Computed values

- HgSb₂ in #141: DFT-HSE06 (remark: doubtful: it includes the strain energy of another functional's geometry) heat of formation 0.1 eV/atom
- YPt2Cu in I4/mmm: r2SCAN+SOC heat of formation -0.8 eV/atom
- B82-Zr₂Al: PET-OMAD-S (machine-learned potential) heat of formation -0.4 eV/atom
- Zr₂Ta₃Ge₄ in #14: PET-OMAD-S (machine-learned potential) heat of formation -0.7 eV/atom
- ordered Zr₀.₇₅Ti₀.₂₅O₂ in #65: DFT-r2SCAN heat of formation -3.6 eV/atom
- Sn₅CGe₄ in #82: PET-MAD-S 1.6 (machine-learned potential) heat of formation 0.2 eV/atom
- ordered CdGeP₀.₅As₁.₅ in #5: PET-MAD-S 1.6+D3(BJ) (machine-learned potential) heat of formation -0.1 eV/atom
- RbZn₂BO₃Cl₂ in #155: r2SCAN+D3(BJ) heat of formation -2.1 eV/atom
- Sc₅SnTe₅ in #12: WC (remark: doubtful: it includes the strain energy of another functional's geometry) heat of formation -1.2 eV/atom
- CsK₂Br₃ in #71: DFT-PBEsol heat of formation -1.9 eV/atom
- ZrTi3Pd12 in P-3m1: DFT-PBEsol heat of formation -0.7 eV/atom
- TiHfZr7 in P-6m2: DFT-HSE06 heat of formation 0.0 eV/atom